Crystal & System & Theory & Remark & Segregation energy from a substitutional site in bulk Al3Sc (negative if bound) [eV] \\
\hline
Mn_Al substitutional defect in the Σ11(113)[1$\bar{1}$0] STGB of AuCu3-type Al$_{3}$Sc & Al substitutional site, 2.5 Å off the boundary plane, 1 solute/1.11 nm² & r2SCAN & not checked against measurements & 0.11 \\